amorphous InGaZnO4, O atom (bonded to 1 In, 1 Ga and 2 Zn; 3.19 Å from the defect) at interstitial H (charge -1; as a hydroxyl; nearest metals In at 2.5 Å, Ga at 2.6 Å, Ga at 2.7 Å, In at 2.8 Å and Ga at 2.9 Å); LAK on r2SCAN geometries (remark: such values missed their lab check; a learned potential made the glass; metals trap two of the electrons, and in HSE06 such forms are almost never as stable as charge +1; the sign means little, as η is near 1); ¹⁷O quadrupole coupling constant (C_Q): 3.57 MHz
a-InGaZnO (In:Ga:Zn = 1:1:2), O atom (bonded to 1 Ga and 3 Zn; 2.79 Å from the defect) at an O vacancy holding two H (charge +2; as one H on metal and a hydroxyl; the missing O was bonded to 1 In, 1 Ga and 2 Zn; nearest metals In at 2.0 Å, Zn at 2.2 Å, Zn at 2.4 Å, Ga at 2.6 Å and Zn at 3.5 Å); r²SCAN (remark: such values missed their lab check; a learned potential made the glass; includes a lasting rearrangement of the glass; the sign means little, as η is near 1); ¹⁷O quadrupole coupling constant (C_Q): -3.26 MHz; asymmetry parameter η of the electric field gradient tensor: 0.91
Ga2O3 in the amorphous phase, O atom (bonded to 3 Ga; 3.25 Å from the defect) at an O vacancy (charge 0; the missing O was bonded to 3 Ga; nearest metals Ga at 1.7 Å, Ga at 1.9 Å, Ga at 3.1 Å, Ga at 3.2 Å and Ga at 3.7 Å); HSE06 on r2SCAN geometries (remark: such values missed their lab check; a learned potential made the glass; includes a lasting rearrangement of the glass); ¹⁷O quadrupole coupling constant (C_Q): 4.91 MHz
amorphous indium gallium oxide with an atomic In:Ga ratio of 1:5, O atom (bonded to 3 Ga; 2.68 Å from the defect) at interstitial H (charge -1; as H on metal; nearest metals Ga at 1.5 Å, Ga at 2.8 Å, Ga at 3.1 Å, Ga at 3.3 Å and In at 3.4 Å); r²SCAN (remark: such values missed their lab check; a learned potential made the glass; usually not the lowest form at this charge); ¹⁷O quadrupole coupling constant (C_Q): 5.12 MHz; asymmetry parameter η of the electric field gradient tensor: 0.61